Computed values

trigonal In3NAs2 in P3m1
functional: DFT (r2SCAN)
volume per atom: 23.9 Å^3/atom